DFT results

Q: What does RPBE on r2SCAN geometries give for Y diffusion via vacancies in TiB$_{2}$ in P6/mmm (Ti-site substitutional–vacancy pair, vacancy also on the Ti site) (remark: not checked against measurements; may not be converged with the cell's size)?
A: The E$_{b}$(solute–vacancy), with E$_{b}$ > 0 for attraction is -0.10 eV.

Task: estimate the PBEsol ΔSCF on r2SCAN+rVV10 geometries result for an O atom (bonded to C and Hf; one of 2 alike) of intact adsorbed Hf(OiPr)4 on hydroxylated monoclinic HfO$_{2}$ (-111) facet with 2.3 terminal OH and 2.3 μ-OH groups per nm² (at a coverage of 0.57/nm²) (remark: not checked against measurements).
Answer: core-level O 1s binding-energy shift (relative to O bonded to C and Hf in gaseous Hf(OiPr)4) -0.70 eV

Task: estimate the rev-vdW-DF2 result for the reaction MoI* → Mo* + I* on Si-terminated Mo3Si(110) precovered with 11.8 Si per nm² (1.35 nm² cell) (remark: this method missed its lab check on clean surfaces' barriers; the barrier may be too high, as the path starts above the reactants' lowest state; the surface itself rearranges).
Answer: difference in gas-referenced transition-state energy between the covered and clean surfaces (covered − clean) -0.77 eV

Task: estimate the PBEsol on HSE06 geometries result for P on Ge's site next to interstitial O in zinc-blende SiGe in F-43m (an ordered alloy, charge 0, spin 1/2, about Cs symmetry, nucleus: Si with 1 P at 2.31 Å and 3 Ge at 2.39 to 2.41 Å, 2.31 Å from the atom with the most spin) (remark: this charge is never the stable one; probably depends on the cell's size; sensitive to the k-mesh).
Answer: integrated spin magnetization in the atom's Voronoi volume 0.039 electrons

Task: estimate the PBEsol on r2SCAN geometries result for Rh diffusion via vacancies in Al$_{3}$Nb in I4/mmm (Al-site substitutional–vacancy pair, vacancy also on the Al site) (remark: not checked against measurements; activation energies built on it missed their lab check).
Answer: E$_{m}$ in the (001) plane 1.73 eV, upper bound on the barrier to 3D long-range migration, E$_{m}$ 1.90 eV and peak energy of the highest impurity–vacancy exchange step, measured from the most strongly bound impurity–vacancy pair 1.73 eV

Q: What does HSE06 ΔSCF on r2SCAN+rVV10 geometries give for a C atom (bonded to 3 H and C; one of 10 alike) of intact adsorbed Sr(C5Me5)2 on α-cristobalite SiO2(101) with 4.9 single silanols per nm² (coverage 0.61 per nm²) (remark: its lab check passed, but had no case like this; at best metastable, as a reacted form is lower)?
A: The BE(C 1s) relative to E$_{vac}$ of the surface prior to adsorption (single-line experimental calibration) is 289.13 eV.

Task: estimate the HSE06 hybrid DFT result for the (Fe$_{\mathrm{Ga}}$–Be$_{\mathrm{i}}$) defect complex in GaN (charge +2, spin 5/2, about Cs symmetry, nucleus: N with 1 Fe at 1.95 Å and 3 Ga at 1.95 to 1.96 Å, 1.95 Å from the atom with the most spin, mean of 2 alike).
Answer: a$_{iso}$(¹⁴N) 4.89 MHz, nitrogen-14 anisotropic hyperfine parameter (A∥ − a)/2 1.05 MHz, C$_{Q}$(¹⁴N) -0.57 MHz, EFG asymmetry parameter η 0.03, integrated spin magnetization in the atom's Voronoi volume 0.182 electrons and atomic s spin population ρ$_{s}$ (PAW sphere) 0.010 electrons

Task: estimate the RPBE//r2SCAN+rVV10 result for Ge(111):H (1 ML H on the top Ge atoms) after adsorption of 14.4 O per nm² (cell area 1.25 nm²) (remark: a rebuilt layer, which a real surface needn't reach; r2SCAN+rVV10 missed its lab check on level shifts).
Answer: modification-induced vacuum level shift, measured against the potential deep inside the slab 0.84 eV